When KScO₂ (space group P6₃/mmc, #194) is calculated with DFT-HSE06, the net magnetic moment μ is 0.00 μB/atom.

We ran r²SCAN+U+rVV10 on Ni₃Mo₄O₁₅ (space group P-1, #2) and found that its net magnetic moment μ is 0.00 μB/atom.

When chalcopyrite In₀.₅Al₀.₅As (space group I-42d, #122) is calculated with HSE06+D3, the net magnetic moment μ is 0.00 μB/atom.

When InAl₂SbAs₂ (space group Cmc2₁, #36) is calculated with r²SCAN+rVV10, the net magnetic moment μ is 0.00 μB/atom.

When Pd2Te3Se (space group P63mc) is calculated with DFT-r2SCAN, the net magnetic moment μ is 0.00 μB/atom.

When PrPdGa2 (space group Cmcm) is calculated with DFT-r2SCAN (remark: 4f moments left out), the net magnetic moment μ is 0.00 μB/atom.

When magnesium orthosilicate (Mg₂SiO₄) (space group R-3, #148) is calculated with DFT-r2SCAN, the net magnetic moment μ is 0.00 μB/atom.

We ran r²SCAN+rVV10 on Li₃Ba₄CuP₄ (space group P6₃/mmc, #194) and found that its net magnetic moment μ is 0.00 μB/atom.

When K₂Ni₂O₃ (space group I2₁3, #199) is calculated with r²SCAN+U, the net magnetic moment μ is 0.00 μB/atom.

We ran DFT-r2SCAN on MnFe₅Si₄ (space group R-3m, #166) (remark: the magnetic order is undecided) and found that its net magnetic moment μ is 0.35 μB/atom.

When Sc₅Zr₃N₈ (space group R-3m, #166) is calculated with r²SCAN+rVV10, the net magnetic moment μ is 0.00 μB/atom.

When ScIn3(PO4)4 (space group P-4m2) is calculated with DFT-r2SCAN, the net magnetic moment μ is 0.00 μB/atom.

We ran optB86b-vdW on Hf3Te2 (space group I4/mmm) and found that its net magnetic moment μ is 0.00 μB/atom.

When K₆MgTa₂(PO₄)₆ (space group P-3, #147) is calculated with r²SCAN+rVV10, the net magnetic moment μ is 0.00 μB/atom.

When CsKNaBP₂ (space group P4/nmm, #129) is calculated with DFT-r2SCAN, the net magnetic moment μ is 0.00 μB/atom.

We ran HSE06+D3 on CsMg₂BiTe (space group Pnma, #62) and found that its net magnetic moment μ is 0.00 μB/atom.